When Al$_{3}$NiCo$_{2}$ [P3m1] is calculated with GGA-PBEsol, the near-Fermi-level density of states (DOS, window half-width ≈ 0.2 eV) is 0.720 states/eV per atom, the spin polarization P close to the Fermi level is -46.47 %, the isotropic shear modulus μ (Hill approximation) is 64.18 GPa, the Hill Young's modulus E$_{H}$ is 168.0 GPa, the elastic constant C$_{11}$ is 227.2 GPa and the elastic constant C$_{12}$ is 108.3 GPa.
When the (010) surface plane of PtCaSi [Pnma] (4.3 Å thick) is calculated with r²SCAN, the near-Fermi-level density of states (DOS, window half-width ≈ 0.2 eV) is 0.554 states/eV per atom.
When the (101) surface of Sc4HfPd5 [P4/mmm] (12.8 Å film) is calculated with GGA-PBEsol, the near-Fermi-level density of states (DOS, window half-width ≈ 0.2 eV) is 0.781 states/eV per atom.
When a two-dimensional (2D) nanosheet of PtSn$_{2}$NbS$_{8}$ [P2/m] (number of layers: 1) is calculated with r2SCAN+D3(BJ)+SOC (remark: doubtful), the near-Fermi-level density of states (DOS, window half-width ≈ 0.2 eV) is 0.289 states/eV per atom.
When the (001) surface plane of Ga$_{12}$Mg [Im-3] (11.6 Å thick) is calculated with GGA-PBEsol, the near-Fermi-level density of states (DOS, window half-width ≈ 0.2 eV) is 0.426 states/eV per atom.
When the (110) surface plane of Al$_{5}$TaTi$_{4}$ [P4/mmm] (7.9 Å thick) is calculated with AM05, the near-Fermi-level density of states (DOS, window half-width ≈ 0.2 eV) is 0.953 states/eV per atom.
When the (100) surface plane of Ni$_{2}$Co$_{3}$O$_{8}$ [C2/m] (8.9 Å thick) is calculated with GGA-PBEsol, the near-Fermi-level density of states (DOS, window half-width ≈ 0.2 eV) is 0.583 states/eV per atom, the spin polarization P close to the Fermi level is 64.14 % and the maximum local spin moment is 0.882 μB.
When the (100) surface plane of Mo$_{3}$Ta$_{4}$ [C2/m] (10.1 Å thick) is calculated with r²SCAN, the near-Fermi-level density of states (DOS, window half-width ≈ 0.2 eV) is 0.774 states/eV per atom.
We ran GGA-PBEsol on a (110) film of Pd3Te (about 14 Å thick, with Pt for the outermost Pd) (remark: doubtful: the cells may differ in a second way, such as a distortion that only some of them made, so their differences needn't come from the stated change) and found that its near-Fermi-level density of states (DOS, window half-width ≈ 0.2 eV) is 0.602 states/eV per atom.
When the (110) surface plane of Heusler SnPd$_{2}$Hf (11.5 Å thick) is calculated with OFR2, the near-Fermi-level density of states (DOS, window half-width ≈ 0.2 eV) is 0.610 states/eV per atom.
When the (100) surface plane of VTiGe [Pnma] (9.9 Å thick) is calculated with GGA-PBEsol (remark: doubtful: the cells may be in different spin or electronic states, so their differences needn't come from the stated change), the near-Fermi-level density of states (DOS, window half-width ≈ 0.2 eV) is 0.849 states/eV per atom.
When the (11-20) surface plane of ordered YTe$_{0.5}$S$_{0.5}$ [R3m] (5.9 Å thick) is calculated with r2SCAN+rVV10, the near-Fermi-level density of states (DOS, window half-width ≈ 0.2 eV) is 0.573 states/eV per atom.
When the (100) surface of LaPdCuSn2 [P4/nmm] (6.7 Å film) is calculated with GGA-PBEsol, the near-Fermi-level density of states (DOS, window half-width ≈ 0.2 eV) is 0.803 states/eV per atom.
We ran r²SCAN on the (010) surface plane of Zr$_{5}$YN$_{6}$ [C2/m] (14.6 Å thick) and found that its near-Fermi-level density of states (DOS, window half-width ≈ 0.2 eV) is 0.319 states/eV per atom.
We ran GGA-PBEsol on the (11-20) surface plane of BiIn$_{2}$NiPd [P3m1] (6.7 Å thick) and found that its near-Fermi-level density of states (DOS, window half-width ≈ 0.2 eV) is 0.533 states/eV per atom.
When the (100) surface plane of Al$_{3}$Pt [Pnma] (3.4 Å thick) is calculated with AM05, the near-Fermi-level density of states (DOS, window half-width ≈ 0.2 eV) is 0.446 states/eV per atom.
We ran HISS on a slab cut parallel to the (100) plane of SnTi$_{5}$ (thickness t ≈ 8 Å) and found that its near-Fermi-level density of states (DOS, window half-width ≈ 0.2 eV) is 0.472 states/eV per atom.
When GaCu$_{4}$Y$_{5}$ [P4/mmm] is calculated with LDA, the near-Fermi-level density of states (DOS, window half-width ≈ 0.2 eV) is 0.644 states/eV per atom.
When the (110) surface of MgLa3Al2 [P4/mmm] (5.3 Å film) is calculated with GGA-PBEsol, the near-Fermi-level density of states (DOS, window half-width ≈ 0.2 eV) is 1.230 states/eV per atom.
When the (110) surface plane of ZnNiY$_{2}$ [Fm-3m] (9.7 Å thick) is calculated with GGA-PBEsol, the near-Fermi-level density of states (DOS, window half-width ≈ 0.2 eV) is 0.786 states/eV per atom.
When Cu$_{2}$Y$_{2}$Mg [P4/mbm] is calculated with SCAN+rVV10 (remark: doubtful), the near-Fermi-level density of states (DOS, window half-width ≈ 0.2 eV) is 0.944 states/eV per atom.
When the (11-20) surface plane of RhLa$_{2}$Se [R-3m] (8.2 Å thick) is calculated with HSEsol+SOC, the near-Fermi-level density of states (DOS, window half-width ≈ 0.2 eV) is 0.546 states/eV per atom.
When Ni$_{2}$Si [P-62m] is calculated with GGA-PBEsol, the near-Fermi-level density of states (DOS, window half-width ≈ 0.2 eV) is 0.370 states/eV per atom.
When the (100) surface plane of Cr$_{2}$La$_{2}$CSi$_{2}$ [I4/mmm] (6.0 Å thick) is calculated with GGA-PBEsol (remark: doubtful), the near-Fermi-level density of states (DOS, window half-width ≈ 0.2 eV) is 0.869 states/eV per atom.